Simulation summary

Crystal	Symmetry	Case	Method	Remark	Result
hafnium disulfide (HfS2)	-	2D form	MS2	-	hole mass (harmonic mean over directions) 0.268 m_e
trigonal Ga6PAs5	#156	+1.2% isotropic strain within the (10-10) plane	PBEsol	-	hole mass (harmonic mean over directions) 0.081 m_e; energy relative to the unstrained cell 2.814 meV/atom; mean in-plane stress, positive in tension 1.796 GPa
rhombohedral Cd2Zn3S3Se2	#160	-	LDA	-	hole mass (harmonic mean over directions) 0.300 m_e
ZrPtS2Se2	-	2D form, uniaxial strain of +1.5% parallel to the shortest primitive vector	PBEsol	-	hole mass (harmonic mean over directions) 0.670 m_e; energy relative to the unstrained cell 1.901 meV/atom; uniaxial stress, positive in tension 1.146 N/m
rhombohedral potassium copper antimonide K5CuSb2	#166	+1.2% isotropic strain within the (0001) plane	LDA	doubtful	hole mass (harmonic mean over directions) 1.008 m_e
monoclinic scandium niobate (ScNbO4)	#4	using the AlNbO4 cell parameters	r²SCAN	-	hole mass (harmonic mean over directions) 1.778 m_e
rhombohedral scandium indium aluminum sulfide ScInAl2S6	#146	-	PBEsol	-	hole mass (harmonic mean over directions) 1.002 m_e; shear modulus (Hill average) 39.48 GPa; Young's modulus (Hill average) 103.6 GPa; elastic constant C11 147.2 GPa; elastic constant C12 69.83 GPa
LiAuBr2	R-3m	-	r²SCAN	-	hole mass (harmonic mean over directions) 0.777 m_e